Computed values

Compound & System & Functional & Remark & Germanium 2p initial-state core-level shift (CLS) in binding energy with respect to the pristine crystal, for the one atom with the lower value among 2 inequivalent types 4.0 Å from the center of the defect [eV] & Initial-state Ge 2p core-level binding energy shift relative to the pristine crystal, averaged over 2 atoms at 4.0 Å from the defect center (higher value of 2 inequivalent site types at that distance) [eV] & Initial-state Ge 2p core-level shift (CLS) in binding energy vs. pristine bulk, mean over 3 atoms 4.1 Å from the defect centre [eV] \\
\hline
Ge & Pt at a substitutional site, -2 charge state, lattice parameters fixed at experimental values & r2SCAN meta-GGA & such values missed their lab check; one k-point can split like atoms by about 0.3 eV & -0.58 & -0.52 & -0.60 \\